First-principles data

LDA predicts that Ca-substituted ZnO in the layered hexagonal phase, kept flat, with Ca at 41.7% cation-site occupancy (zero pressure, one Zn28Ca20O48 SQS) (remark: not checked against measurements) has an a-axis length of 3.593 Å and a c of 4.545 Å.
HSE gives an Ag interstitial in ordered Sc0.125Al0.875N in Cm (alloy with an ordered atomic arrangement) (remark: a lower state may be missing; a charge may not be stable; the carriers may be the host's own; this method missed its lab check) a maximum stable charge state, q_max of 2 e.
DD-PBE0 on HSE06 geometries gives a pair made of a substitutional Ca impurity at the Ga site and a H interstitial in monoclinic gallium sesquioxide (charge +1, spin 1/2, on the Ga site with 6 O at a mean 2.00 Å, about C1 symmetry, nucleus: Ga with 4 O at 1.80 to 1.90 Å, 1.9 Å from the atom with the most spin) (remark: the isotropic part lacks core polarization) an A_iso(⁶⁹Ga) of -71.8 MHz and a ⁶⁹Ga anisotropic hyperfine parameter b (A∥ = a + 2b) of 1.97 MHz.
r²SCAN on r²SCAN+rVV10 geometries gives a free-standing (110) film of 6 cation layers cut from rutile (P42/mnm) GeO2 (2×1 cell, bare, doped with 1 Hf for Ge per 36 Å² cell, dopants in the outermost cation layer) (remark: not checked against measurements) a solution energy (taking up monoclinic HfO2 and giving off rutile GeO2) of 1.314 eV per Hf and a doping-induced shift of the dopant-side vacuum level relative to the far-side vacuum level of -0.24 eV.
PBEsol on HSE06 geometries predicts that a pair made of a substitutional In impurity at the Ga site and a F interstitial in gallium mononitride (GaN) (charge 0, spin 1/2, about C1 symmetry, nucleus: Ga with 4 N at 1.90 to 1.93 Å, 1.9 Å from the atom with the most spin) (remark: this charge is never the stable one) has a site spin magnetisation (Voronoi-cell integration) of -0.002 electrons.
r²SCAN predicts that InAlP2 (P-4m2) with 1.56% of the P sites occupied by Se (3.4×10²⁰ cm⁻³) (ordered alloy phase, periodic dopants in the neutral charge state, undoped r2SCAN lattice vectors, spin-orbit effects omitted) (remark: the same calculation in HSE06 missed its lab check) has an optical mass for the same number of electrons added to the frozen bands of the undoped host of 0.428 m_e and an unscreened plasma energy of the undoped host in the rigid-band approximation at the same electron concentration of 1.05 eV.
GGA-PBEsol predicts that the band of the Mo-O stretch of O bonded to Mo and Ru (one mode per cell) at the reacting site after the step MoO2Cl2 → MoO2Cl* + Cl* on Ru(0001) with 0.25 ML of O in hcp hollows, (2×2) (in-plane cell area of 1.0 nm²) (remark: not checked against measurements; the product may have lower forms) has an infrared intensity per cell for polarization perpendicular to the surface of 0.8 km/mol.
HISS + one-dimensional multiphonon theory with HSE06 coupling gives a substitutional Ti impurity at the Hf site in ordered Hf0.5Zr0.5O2 in Pc (net magnetization 1 μB (q = +1), 0 μB (q = 0)) (remark: the same atoms are lower as another defect; the carrier changes its orbital on the way; the host also self-traps holes; from an extrapolated curve; near or past the s-wave limit, so it only shows fast capture; such values missed their lab check badly, and real capture can be far faster) a σ_p(T = 300 K) for direct multiphonon capture of a hole at a defect of charge 0 of 2e-14 cm².
PBEsol ΔSCF on HSE06 geometries gives an O atom (bonded to 2 Si at 1.62 to 1.71 Å with an angle of 167°; 3.8 Å from the defect's centre; 0.1 Å into the amorphous SiO2 from the interface) at a Si vacancy (charge -1; spin moment 1 μB; 3.4 Å into the Si0.75Ge0.25 from the interface) in a stack of SiO2 on Si0.75Ge0.25(001) biaxially strained to the Si lattice constant (remark: atoms' shifts narrowly missed their lab check; one small model of the interface; the alloy is an ordered stand-in; atoms move off their sites; a bond of the stack has broken; the defect has rebonded away from its first site) an initial-state contribution to the O 1s core-level shift relative to the mean line position inside defect-free amorphous SiO2 of -0.29 eV and a final-state contribution to the O 1s core-level shift relative to the mean line inside defect-free amorphous SiO2 of -1.44 eV.
TASK gives a single aluminum vacancy near the interface of fully strained Al0.5Ga0.5N on (0001)-oriented GaN (interface 2: N-polar GaN(000-1) in contact with Al0.5Ga0.5N, site 6.0 Å into Al0.5Ga0.5N with 4 N neighbours) (remark: one site in one model; the defect moves or rebonds away from this site; a broken-symmetry spin state; the same calculation in HSE06 missed its lab check) a Hubbard U of the defect level, U_eff, with q = +1 as the middle charge state of 0.19 eV.
ωB97M-V/C-PCM//B3LYP-D4 gives the aqueous reaction HCl + Ga(OH)2(NHGaF2(H2O))(H2O) → Ga(OH)2(NH2)(H2O) + GaF2Cl(H2O) (undissociated molecules at 1 mol/L in pure water, no explicit solvent) (remark: checked against only a few measurements) a Δ_rG(25 °C) of -51.7 kJ mol⁻¹.
B3LYP-D4/C-PCM gives the aqueous cleavage of the Si-N bond of Si(CH3)3-NHSiH3 (a cluster model of SiCN) by OH⁻ with N(CH3)4⁺ (3 further explicit waters, etchant at 1 mol/L, its parts already together, associative path) (remark: this method missed its lab check; ωB97M-V's Si-N barriers are far below those from measured etch rates) a Gibbs free energy increase at 25 °C between the two points that define the ωB97M-V barrier of 110.9 kJ mol⁻¹.
r²SCAN ΔSCF on r²SCAN+rVV10 geometries gives a surface F atom (bonded to Hf; 1.7 Å below the adsorbate-free surface's top heavy atom) beside intact adsorbed AsH3 on amorphous HfO2 with 6.7 F per nm² (coverage 0.84 per nm²) (remark: its lab check passed, but had no case like this; one small patch, and a learned potential made the glass; the surface is metastable, as it has a lower form; a bond of the surface opens) a binding energy E_b of the fluorine 1s level with respect to the vacuum level of the surface without adsorbates (calibrated to one measured line) of 690.34 eV.
HSE predicts that H_i near the Si3N4/GaN(1-100) interface (distance 2.2 Å into GaN from interface 2, bonding: 1 N at q = +1, 3 Ga at q = -1) (remark: one site in one model; shallow levels aren't counted; its rebonding leaves an atom further out short of a bond) has a stable charge state at the VBM of GaN of 1 e and a stable charge state for the Fermi level at the GaN conduction band minimum of -1 e.
rev-vdW-DF2 predicts that CHOH(ad) on an Ir(211) slab preloaded with 1.6 acac ligands per nm² (1.82 nm² cell, acac: acetylacetonate) (remark: the layer has a lower arrangement that the search missed; the search may have missed a lower arrangement of the layer) has a Bader charge on the adsorbate (net) of -0.12 e, an adsorbate-induced work function change of 0.01 eV and a top harmonic vibrational frequency of the adsorbed species of 3344 cm⁻¹.
HSE06 on r²SCAN geometries predicts that a Zn atom (with a share of the trapped electrons; neighbours O at 1.91 and 1.93 Å; nearest metal In at 2.61 Å; 1.48 Å from the defect) at an O vacancy with one H 3.6 Å away (charge -1; as H on metal; the missing O was bonded to 2 In and 1 Ga; the metals nearest to the vacant site are Zn at 1.5 Å, In at 1.9 Å, Zn at 2.1 Å, Zn at 2.6 Å and Ga at 3.0 Å) in amorphous phase of InGaZnO4 (270 K/ps quench) (remark: such values missed their lab check; a learned potential made the glass; metals trap two of the electrons, and in HSE06 such forms are almost never as stable as charge +1; includes a lasting rearrangement of the glass) has a C_Q(⁶⁷Zn) of 44.3 MHz and an electric-field-gradient (EFG) asymmetry η of 0.27.
RPBE-D3(0) on r²SCAN+rVV10 geometries gives one chlorine atom on suspended monolayer 1H-MoS2 with a single top-side sulfur vacancy (remark: r2SCAN+rVV10 missed the one such barrier measured; bonds of the sheet break open; new bonds form within the sheet; the guest pulls one of the sheet's atoms from its place; partly strain, at r2SCAN+rVV10's lattice constant) an energy at the permeation saddle point (free-atom limit taken as zero) of 3.64 eV, an E_TS for penetration relative to ½ Cl2 of 4.94 eV and a ΔE_TS (permeation, pristine-sheet adatom reference) of 4.50 eV.
r²SCAN gives an O atom (bonded to 1 In and 2 Zn; to 1 In and 3 Zn without the defect; 3.88 Å from the defect) at interstitial H (charge +1; as a hydroxyl; nearest metals Zn at 2.4 Å, Zn at 2.5 Å, Zn at 2.5 Å, In at 2.6 Å and Zn at 2.6 Å) in indium zinc oxide (amorphous, 1 In per 2 Zn) (remark: not checked against measurements; a learned potential made the glass; without the cell's charged background, about 0.2 eV higher per unit of positive charge; with the core hole its sign may differ) an initial-state O 1s core-level binding energy shift relative to the O average in the defect-free film of -0.80 eV and an initial-state O 1s core-level binding energy shift relative to the same atom in the defect-free structure of 0.05 eV.
RPBE on r²SCAN geometries predicts that the recoil ejection of Al(OH) from the surface of hydroxylated α-Al2O3(1-102), with 4.1 terminal OH and 4.1 bridging OH per nm² (kick along the outward normal to the group Al(OH) as a whole, which has 5 Al-O bonds to the surface and whose Al lies 2.26 Å below the highest atom, 1.22 nm² cell at 0 K) (remark: not checked against measurements) has an unrelaxed removal energy of neutral Al(OH) (all atoms fixed) of 10.49 eV.
r²SCAN gives Hf migration by the vacancy mechanism in Ru2Al3 in I4/mmm (starting from Hf on Ru's site and a vacancy of Ru, whose lowest pair has Hf moved to Al's site, rich limits set by the pure elements or spontaneous vacancies, ignoring other compounds) (remark: this method missed its lab check; an upper bound; diffusion in real samples may be far faster) an activation energy of diffusion with equilibrium vacancies, Ru-rich of 5.51 eV and an activation energy of diffusion with equilibrium vacancies, Al-rich of 3.60 eV.
ωB97M-V/C-PCM//B3LYP-D4 gives H2O2-induced Zr–N bond breaking without O–O dissociation at an oxidized zirconium nitride surface in water (cluster model: ZrF3-NH2) (3 additional explicit water molecules, 1 M etchant, pathway in which the metal first binds the incoming group) (remark: this method missed its lab check; includes the metal's uptake of water; the metal may hold too few waters) a Gibbs free energy of the reactant complex relative to the separated reactants at 25 °C of -170.2 kJ mol⁻¹, a relative Gibbs energy of TS1 (Zr-O formation, 25 °C, separated reactants taken as zero) of -154.2 kJ mol⁻¹, a G(first intermediate) − G(separated reactants) at 25 °C (intermediate with the bond intact and a new non-water group on the metal) of -155.7 kJ mol⁻¹, a Gibbs energy ΔG at 25 °C of transition state 2 (3 hydrogen transfers) referenced to infinitely separated reactants of -133.0 kJ mol⁻¹, a G(INT2) − G(separated reactants) at 25 °C (bond intact, new non-aqua ligand on the metal) of -184.8 kJ mol⁻¹ and a G(TS3, Zr-N breaking) − ΣG(isolated reactants) at 25 °C of -138.4 kJ mol⁻¹.
optB86b-vdW on r²SCAN geometries predicts that vacancy-mediated migration of Sn in tantalum disilicide (TaSi2) in P6_222 (occupying the Si lattice site, associated with a missing Si atom) (remark: the same calculation in r2SCAN missed its lab check) has an activation energy of diffusion at a fixed vacancy concentration of 0.51 eV.
HISS gives a pair made of Te on a lattice site and Te on a lattice site in elemental silicon (Si) (net magnetization 1 μB (q = +1), 0 μB (q = 0)) (remark: depends on the cell's size; such barriers missed their lab check, and real ones can be far lower) a classical barrier for electron capture at charge state +1 (configuration-coordinate diagram) of 0.14 eV and a Marcus activation energy for electron capture by the defect in charge state +1 of 0.08 eV.
PBEsol ΔSCF on r²SCAN+rVV10 geometries gives a surface Zr atom (bonded to 6 O, and to O of the adsorbate; 1.8 Å below the adsorbate-free surface's top heavy atom) beside the adsorbed product of the step O-Zr(C5H5)(NMe2)2* + O3 → O-Zr(C5H5)(NMe2)(NMeCH2-OOOH)* (earlier: ZrCp(NMe2)3 binds at O-H and loses NMe2 as HNMe2) on hydroxylated (-111) surface of monoclinic ZrO2 with 4.5 bridging OH groups per nm² (θ = 0.75 nm⁻²) (remark: its lab check passed, but had no case like this; the product may have lower forms; less sure for a transition metal in a compound) a ΔBE(Zr 3d5/2) vs. the substrate peak of 0.21 eV.
r²SCAN predicts that a V_N–H pair near the Al2SiO5/GaN(0001) heterointerface (1.5 Å inside GaN from interface 1, Al2SiO5/GaN on the (0001) Ga face) (remark: one site in one model; includes a wider rearrangement of the stack; its depth differs with its charge; not checked against measurements) has an E_b(H) at constant q = -1 (vs. free H atom, E_b > 0 means bound) of 2.03 eV.
PW6B95-D3(BJ)//ωB97X-D3(BJ) predicts that gas-phase H2O activation by CuI through oxidative addition to yield CuH(OH)I (remark: the same calculation in ωB97M-V missed its lab check on transition metals' reaction enthalpies; a species has a lower, rearranged form; a species is a high-lying triplet, not what would really form) has an enthalpy of reaction at 298 K of 235.7 kJ mol⁻¹.
HSE06 ΔSCF on r²SCAN+rVV10 geometries predicts that a surface F atom (bonded to Al, and to B of the adsorbate; level with the adsorbate-free surface's top heavy atom) beside intact adsorbed BCl3 on AlN(0001) surface with three F atoms per four surface Al atoms (θ = 1.00 nm⁻²) (remark: its lab check passed, but had no case like this; the slab has an unscreened polarization field; the slab's own field lowers the top's lines by roughly 0.55 eV against the substrate's; a bond of the surface opens) has a binding energy E_b of the fluorine 1s level with respect to the vacuum level of the surface without adsorbates (calibrated to one measured line) of 694.13 eV.
RPBE//r²SCAN+rVV10 predicts that the reaction Zr* + 4 F* + 3 Sn(acac)2(g) → Zr vacancy + ZrF(acac)3(g) + 3 SnF(acac)(g) at a top Zr atom (originally bonded to 6 F) on amorphous ZrF4 (1.39 nm² cell) (remark: r2SCAN+rVV10 missed its lab check on which materials etch; one site of one small amorphous model) has an overall ΔE per removed atom of 0.70 eV.
r²SCAN predicts that dissolved Cr in IrO2 in P42/mnm (rich limits set by the pure elements or spontaneous vacancies, ignoring other compounds) (remark: this method missed its lab check) has a Q (V_Ir mechanism, equilibrium, Ir-rich, from the most stable site) of 8.65 eV and an activation energy for Ir-vacancy-mediated diffusion at equilibrium under O-rich conditions, referenced to the most stable site of 5.79 eV.
r²SCAN gives a substitutional Ag impurity at the Ga site in gallium monophosphide (GaP) (remark: the spin is unsure) an unpaired electron count at charge 0 of 2, an unpaired electron count at charge -1 of 1, an unpaired electron count at charge -2 of 0.0 and an Ag local moment for q = 0 (PAW sphere) of 0.23 Bohr magnetons.
harmonic transition-state theory on optB88-vdW//rev-vdW-DF2 predicts that CH3NC(CH3)NCH* → CH2NC(CH3)NCH* + H* on Al/Ru-terminated RuAl(110) (remark: the same calculation in rev-vdW-DF2 missed its lab check on barriers) has a log₁₀ of the forward rate constant k_f (s⁻¹) at 200 °C of 5.3, a log₁₀ of the forward rate constant k_f (s⁻¹) at 300 °C of 6.5, a log₁₀ of the forward rate constant k_f (s⁻¹) at 400 °C of 7.4 and a log10 of the backward rate constant in site⁻¹ s⁻¹ at 300 °C and unit coverages of 6.5.
LAK with a full core hole on r²SCAN geometries predicts that a random O atom in indium gallium oxide (amorphous, 3 In per 1 Ga) (undefected) (remark: such values missed their lab check; a learned potential made the glass) has a 11-site average of the K-shell photoabsorption threshold E_th of O in 3-fold In coordination (0.25 Mb crossing, 1 eV smearing, calibrated to the experimental ZnO peak position) of 531.36 eV, a ⟨E_onset⟩ of O K-edge XAS over the 16 sites bound to 3 In and 1 Ga (σ = 0.25 Mb, 1 eV smearing, energy scale set by the measured ZnO peak) of 532.08 eV, a 11-site average of the K-shell photoabsorption threshold E_th of O in 4-fold In coordination (0.25 Mb crossing, 1 eV smearing, calibrated to the experimental ZnO peak position) of 531.59 eV, a ⟨E_onset⟩ of O K-edge XAS over the 8 sites bound to 1 In and 2 Ga (σ = 0.25 Mb, 1 eV smearing, energy scale set by the measured ZnO peak) of 532.27 eV, a centroid of the O K-edge X-ray absorption spectrum between 528 and 548 eV, broadened by 1 eV, aligned to the experimental peak of ZnO and averaged over 64 sites of 538.36 eV and a lowest of 64 site-resolved oxygen K-edge absorption centroids (taken from 528 to 548 eV, spectra broadened by 1 eV and calibrated to the experimental ZnO peak) of 537.87 eV.